monoclinic scandium gallium nitride (ScGa3N4) (Cm) / the RPA on the bulk modulus (on r²SCAN's orbitals) / bulk modulus by the RPA: 176.5 GPa